1. MgTe (P42/mnm), at 1 GPa: r2SCAN meta-GGA average electronic part of the relative permittivity 4.776, n<sub>∞</sub> (orientational average) 2.185, optical birefringence (extraordinary minus ordinary) 0.001
2. K<sub>3</sub>RbGe<sub>2</sub>As<sub>4</sub> (Cm, no. 8), -2% uniaxial strain along [100]: GGA-PBEsol (remark: doubtful) average electronic part of the relative permittivity 7.222, n<sub>∞</sub> (orientational average) 2.687
3. Ba<sub>4</sub>Sn<sub>2</sub>SeS<sub>7</sub> (P1, no. 1): r2SCAN meta-GGA average electronic part of the relative permittivity 4.610, n<sub>∞</sub> (orientational average) 2.147
4. HfTi<sub>2</sub>O<sub>6</sub> (C2, no. 5): r2SCAN meta-GGA average electronic part of the relative permittivity 4.918, n<sub>∞</sub> (orientational average) 2.218
5. FrCs<sub>2</sub>ScF<sub>6</sub> (I4/m, no. 87): EV93 average electronic part of the relative permittivity 2.283, n<sub>∞</sub> (orientational average) 1.511, optical birefringence (extraordinary minus ordinary) 0.015
6. BaSrCl4 (R-3m): DFT-LDA average electronic part of the relative permittivity 3.006, n<sub>∞</sub> (orientational average) 1.734, optical birefringence (extraordinary minus ordinary) 0.001
7. ZrHf2O6 (Cm): r2SCAN+D3(BJ)-ATM average electronic part of the relative permittivity 4.356, n<sub>∞</sub> (orientational average) 2.087
8. Sr<sub>2</sub>CaSbCl<sub>3</sub> (P4/mmm, no. 123): DFT-LDA average electronic part of the relative permittivity 4.648, n<sub>∞</sub> (orientational average) 2.156
9. Ba3Sr3AsP2Br3 (Cm): r2SCAN+D3(BJ)-ATM average electronic part of the relative permittivity 5.123, n<sub>∞</sub> (orientational average) 2.263
10. LiAlPb<sub>2</sub>O<sub>6</sub> (R3, no. 146): GGA-PBEsol (remark: doubtful) average electronic part of the relative permittivity 6.056, n<sub>∞</sub> (orientational average) 2.461
11. CsRbLi<sub>2</sub>I<sub>4</sub> (Imm2, no. 44), +2% biaxial strain in the (100) plane: r2SCAN meta-GGA average electronic part of the relative permittivity 2.872, n<sub>∞</sub> (orientational average) 1.695
12. FrAg4Br5 (Immm): r2SCAN meta-GGA (remark: doubtful) average electronic part of the relative permittivity 4.282, n<sub>∞</sub> (orientational average) 2.069
13. CsAcTe<sub>2</sub> (R-3m, no. 166): r2SCAN+D3(BJ)-ATM average electronic part of the relative permittivity 5.003, n<sub>∞</sub> (orientational average) 2.237, optical birefringence (extraordinary minus ordinary) -0.221
14. RbIBr (C2/m): r2SCAN meta-GGA average electronic part of the relative permittivity 3.283, n<sub>∞</sub> (orientational average) 1.812
15. In<sub>5</sub>Al<sub>2</sub>P<sub>7</sub> (R3m, no. 160): GGA-PBEsol (remark: doubtful) average electronic part of the relative permittivity 10.20, isotropic average of the lattice thermal conductivity tensor at 300 K 26.22 W m⁻¹ K⁻¹, lattice contribution to the thermal conductivity normal to the c axis at 300 K 28.98 W m⁻¹ K⁻¹, c-axis phonon thermal conductivity κ<sub>ph</sub> at T = 300 K 20.70 W m⁻¹ K⁻¹, mean κ<sub>lat</sub> of the monoisotopic crystal at T = 300 K 26.31 W m⁻¹ K⁻¹, n<sub>∞</sub> (orientational average) 3.194
16. RbBiOTe (R3m): GGA-PBEsol (remark: doubtful: differences from other cells or methods may come from unequal k-meshes, smearings or other settings) average electronic part of the relative permittivity 10.26
17. BaCa2Pb3S6 (C2/m): GGA-PBEsol average electronic part of the relative permittivity 7.753, n<sub>∞</sub> (orientational average) 2.784
18. Cs4ZnP2 (R-3m), +1.6% biaxial strain in the (0001) plane, other dimensions held: GGA-PBEsol (remark: doubtful) average electronic part of the relative permittivity 5.233, n<sub>∞</sub> (orientational average) 2.288
19. CdZrSeO<sub>6</sub> (P312, no. 149): GGA-PBEsol average electronic part of the relative permittivity 4.812, n<sub>∞</sub> (orientational average) 2.194
20. CuAl3As2Te2 (P-4m2): r2SCAN meta-GGA (remark: doubtful) average electronic part of the relative permittivity 8.532, n<sub>∞</sub> (orientational average) 2.921
21. InGa<sub>2</sub>Al<sub>2</sub>As<sub>5</sub> (Imm2, no. 44): GGA-PBEsol (remark: doubtful) average electronic part of the relative permittivity 12.44, n<sub>∞</sub> (orientational average) 3.527
22. SrCa<sub>4</sub>CdSe<sub>6</sub> (C2/m, no. 12): r2SCAN meta-GGA average electronic part of the relative permittivity 5.505, n<sub>∞</sub> (orientational average) 2.346
23. Al4SiGe3P4 (Cm), -2% biaxial strain in the (001) plane: GGA-PBEsol (remark: doubtful) average electronic part of the relative permittivity 11.05, n<sub>∞</sub> (orientational average) 3.324
24. Ba<sub>2</sub>In<sub>2</sub>O<sub>5</sub> (Ima2, no. 46), +2% biaxial strain in the (001) plane: r2SCAN meta-GGA (remark: doubtful) average electronic part of the relative permittivity 4.192, n<sub>∞</sub> (orientational average) 2.047
25. Tl<sub>3</sub>SbSe<sub>3</sub> (R3m, no. 160): GGA-PBEsol (remark: doubtful) average electronic part of the relative permittivity 14.49, isotropic average of the lattice thermal conductivity tensor at 300 K 0.263 W m⁻¹ K⁻¹, lattice contribution to the thermal conductivity normal to the c axis at 300 K 0.287 W m⁻¹ K⁻¹, c-axis phonon thermal conductivity κ<sub>ph</sub> at T = 300 K 0.216 W m⁻¹ K⁻¹, mean κ<sub>lat</sub> of the monoisotopic crystal at T = 300 K 0.264 W m⁻¹ K⁻¹, n<sub>∞</sub> (orientational average) 3.806
26. CsKZrF<sub>6</sub> (P312, no. 149), -4.5% biaxial strain in the (10-10) plane: GGA-PBEsol average electronic part of the relative permittivity 2.001, n<sub>∞</sub> (orientational average) 1.415
27. Rb<sub>2</sub>ZnSnTe<sub>4</sub> (I-42m, no. 121): r2SCAN+D3(BJ)-ATM average electronic part of the relative permittivity 6.621, n<sub>∞</sub> (orientational average) 2.573
28. Na<sub>2</sub>LiAgBe<sub>4</sub>Sb<sub>4</sub> (C2/m, no. 12): GGA-PBEsol (remark: doubtful) average electronic part of the relative permittivity 13.10, n<sub>∞</sub> (orientational average) 3.619
29. orthorhombic perovskite LaGaO<sub>3</sub>: GGA-PBEsol average electronic part of the relative permittivity 5.075, n<sub>∞</sub> (orientational average) 2.253
30. InSbF<sub>6</sub> (C2/m, no. 12): GGA-PBEsol average electronic part of the relative permittivity 2.787, n<sub>∞</sub> (orientational average) 1.669
31. BaSrGa<sub>4</sub>O<sub>8</sub> (F-43m, no. 216): r2SCAN meta-GGA average electronic part of the relative permittivity 3.984, n<sub>∞</sub> (orientational average) 1.996, optical birefringence (extraordinary minus ordinary) 0.000
32. KTlCu<sub>2</sub>Br<sub>2</sub>Cl<sub>2</sub> (C2, no. 5): GGA-PBEsol average electronic part of the relative permittivity 4.113, n<sub>∞</sub> (orientational average) 2.028